formula  symmetry  case  functional  remark  result
C4MgN8Zn3  C2  -  PBEsol  -  volume 13 Å³/atom
Bi2O6S(001) slab  C2/c  11.7 Å thick  r²SCAN  -  electron affinity 2.3 eV
MgSiO3 post-perovskite  Cmcm  Cr substituting for Si, 8.33% Cr  PBEsol+U  -  calculated gap between filled and empty levels 1.231 eV
NaH3ZnO3  P42bc  -  PBEsol+D3(BJ)  -  calculated band gap 3.2 eV
AlGa2InPSb3  Pm  -  PBEsol  -  shear modulus (Hill average) 27.34 GPa; Young's modulus (Hill average) 70.15 GPa; highest zone-centre vibration of the computed cell 366.7 cm⁻¹; energy of mixing from In2Ga2PSb3 and Al2Ga2PSb3 in the Amm2 structure 5.776 meV/atom; Poisson's ratio (Hill average) 0.283; Vickers hardness (empirical estimate) 4.129 GPa
Mg6LaIn2  P4/mmm  Ga substituting for In, 1 in 8  r²SCAN  -  substitution energy -0.1 eV
As4CaMn6  P-6m2  -  BEEF-vdW  not the ground state  density of states within about 0.4 eV of the Fermi level 0.714 states/eV per atom; spin polarisation near the Fermi level -1.87 %; largest spin moment on one atom 3.058 μB
PtPd6Ag  P4/mmm  neutral Pd vacancy (next to 2 Ag, 8 Pd and 2 Pt), 32-atom cell, from the pure elements  r2SCAN+SOC  doubtful: it includes the strain energy of another functional's geometry  formation energy 1.3 eV
AuPt4(110) slab  I4/m  13.3 Å thick  r2SCAN+SOC  -  density of states within about 0.2 eV of the Fermi level 1.233 states/eV per atom
HfSe4Te  C2/m  nanosheet, N = 2 layers  r²SCAN  -  electron affinity 4.6 eV
Co3Ti4W(110) slab  P4/mmm  8.5 Å thick  r²SCAN  -  work function 4.3 eV
IrPtSc2(110) slab  P4/mmm  4.5 Å thick  LDA  -  work function 3.6 eV
CoFe2NiPt2(110) slab  P4mm  5.6 Å thick  HSE06  -  work function 4.7 eV
Ni7P4Sc3  C2/m  point defect Cu_Ni (site 2 of 4), substituted fraction x = 1/14  HSE06  -  density of states within about 0.4 eV of the Fermi level 0.364 states/eV per atom
ScSn3  P6_3/mmc  -  LDA  doubtful: it includes the strain energy of another functional's geometry  formation energy -0.3 eV/atom
SSe5Sn2Zr  Cm  neutral point defect V_Sn (next to 6 Se), cell size N_atoms = 27  r2SCAN+D3(BJ)  doubtful: the cell, or its vacuum, may be too small for this result  mean outward shift of the defect site's first shell of neighbours -0.255 Å; largest shift of a host atom 0.778 Å